Computed values

crystal; case; method; remark; result
gas-phase negative ion formation via e⁻ + SnF₂(NH₂) → SnF(NH₂) + F⁻; -; r2SCAN-D4//ωB97X-D3(BJ); not checked against measurements; thermochemical threshold Eth(0 K) -0.14 eV
(111) SrTiO₃/SrZrO₃ perovskite SL; layers 1 and 3 cation planes thick, unstressed P21/c cell, pseudo-cubic axes ordered a ≤ b ≤ c, one domain at 0 K, strain held fixed; r2SCAN+rVV10 with PBEsol's Born charges and ε∞; "not checked against measurements; omits the quantum motion that keeps real SrTiO3 non-polar"; "out-of-plane εr between E = ±1 MV/cm 46.1; dielectric polarisation induced along the layer normal by a 1 MV cm⁻¹ field 3.99 μC/cm²; stored energy density U at 1 MV/cm along the stacking direction 1.98 J/cm³"
Si₃N₄ layer on the (001) surface of silicon; "Si atom (bonded to 1 N at 1.80 Å and 3 Si at 2.35 to 2.47 Å; 1.3 Å into the Si from the interface) in a stack"; PBEsol ΔSCF on HSE06 geometries; "atoms' shifts narrowly missed their lab check; one small model of the interface; the frozen core made Si's shifts 12% too large in test molecules"; "Si 2p CLS vs. mean BE inside the Si 0.69 eV; initial-state (IS) term of the Si 2p core-level shift (CLS) with the mean line inside the Si taken as zero 0.52 eV; core-hole screening contribution to the Si 2p shift with respect to the average line inside the elemental silicon 0.17 eV"
Ru(cyclo[C(CHCH3)CHCHCHCH])(EtCp) adsorbed on Al-terminated RuAl(100); -; RPBE//rev-vdW-DF2; "the same calculation in rev-vdW-DF2 missed its lab check; a bond is so stretched that an adsorbate may be little more than its pieces"; formation energy E_f with respect to solid ruthenium and gaseous CH₄ and H₂ 16.37 eV
a-SiO₂ with 4.1 surface OH sites per nm²; "etch step (*O)2Si(OH)2 + H2O(g) → (*O)Si(OH)3 + *OH (H2O breaking the Si-O back bond, with a neighbouring group of the surface as the proton's relay; once the site has reacted with 1 H2O), scission of the 1.64 Å bond at the Si with starting Si-O bonds of 1.62, 1.63, 1.63 and 1.64 Å, in-plane cell area 1.45 nm²"; transition-state theory on HSE06-D3(BJ)//r2SCAN+rVV10; "r2SCAN+rVV10 missed its lab check on barriers; one patch of a glass that a learned potential made; one site of one small amorphous model; the surface is metastable, as it has a lower form"; "log10 of the forward rate per vacant site (s⁻¹) from the gas at a reactant partial pressure of 1 Torr and 250 °C -13.1; log10 of the forward rate per vacant site (s⁻¹) from the gas at a reactant partial pressure of 1 Torr and 600 °C -6.7; base-10 logarithm of the first-order rate constant in s⁻¹ for reaction of the adsorbed reactant at 25 °C -25.2; base-10 logarithm of the first-order rate constant in s⁻¹ for reaction of the adsorbed reactant at 250 °C -8.7; base-10 logarithm of the first-order rate constant in s⁻¹ for reaction of the adsorbed reactant at 600 °C 0.1"
clean (0001) surface of ruthenium; "reaction Ru(tmm)(CO)3 → C7H5O3Ru* + H* (by C-H scission; Ru(tmm)(CO)3 = tricarbonyl(trimethylenemethane)ruthenium) at a full inhibitor layer of butanal (bound by butanal → C4H7O* + ½ H2; 3.8 per nm²), less one molecule per cell,, lateral cell area 1.57 nm², under 10 Pa of gas"; transition-state theory on r2SCAN+rVV10; "not checked against measurements; an unconfirmed saddle; the inhibitors move aside, over an unknown barrier; with estimated vibrations"; "log10 of the prefactor of the reaction from the adsorbed state in s⁻¹ at 250 °C 12.5; log10 k_fwd (k_fwd in s⁻¹, adsorbed reactant) at 250 °C 10.1"
amorphous InGaZnO₄ cooled from the melt at 3 K/ps; "O atom (bonded to 1 In and 2 Ga; 3.04 Å from the defect) at an O vacancy (charge 0; the missing O was bonded to 3 In; nearest metals In at 1.7 Å, In at 2.1 Å, In at 2.4 Å, Ga at 2.9 Å and Ga at 3.5 Å)"; r2SCAN; "such values missed their lab check; a learned potential made the glass"; "¹⁷O quadrupole coupling C_Q (eQV_zz/h) 2.50 MHz; electric field gradient asymmetry parameter 0.14"
Cu₂O(100) surface bearing 5.6 bridging OH groups per nm², representing the native oxide of copper; reaction OH* + aniline → NHPh* + H2O, surface cell area 1.43 nm²; optB88-vdW//r2SCAN+rVV10; r2SCAN+rVV10 missed its lab check on barriers; "ETS − EIS, with the adsorbed state as initial state (IS) 0.70 eV; ETS relative to the separated reactants -0.21 eV"
3C-carborundum; Hf incorporated on the Si sublattice (HfSi), uncharged defects, concentration 1×10^20 cm^-3; HSE06 (partly with r2SCAN force constants) + T-matrix and Boltzmann transport; "the same calculation in r2SCAN missed its lab check; from a small supercell, whose images affect the defect strongly"; "mean defect scattering rate of 2 THz phonons 4.5 ns⁻¹; mean defect scattering rate of 3 THz phonons 140 ns⁻¹; mean defect scattering rate of 4 THz phonons 600 ns⁻¹; mean defect scattering rate of 6 THz phonons 89 ns⁻¹; mean defect scattering rate of 8 THz phonons 87 ns⁻¹; mean defect scattering rate of 12 THz phonons 68 ns⁻¹"
gas-phase dissociative ionization e⁻ + TaEtCl → TaEt + Cl⁺ + 2 e⁻; -; B2GP-PLYP-D3(BJ)//ωB97X-D3(BJ); "not checked against measurements; a ground state's spin is unsure"; thermochemical threshold Eth(0 K) 18.09 eV
an extra La atom in hydrogenated amorphous silicon, with 10% H; mean over cells' lowest sites; DD-PBE0 on r2SCAN geometries; "not checked against measurements; a learned potential made the glass"; (3+/+) level relative to the valence band maximum 0.21 eV
two-atom system of uncharged Rh and Cd in free space; b = 0 trajectory on the lowest electronic state found, as a function of relative translational energy; scalar-relativistic r2SCAN; not checked against measurements; "classical turning point at 1 eV 2.061 angstrom; classical turning point at 3 eV 1.931 angstrom; classical turning point at 10 eV 1.715 angstrom; classical turning point at 30 eV 1.476 angstrom; classical turning point at 100 eV 1.195 angstrom; classical turning point at 300 eV 0.940 angstrom"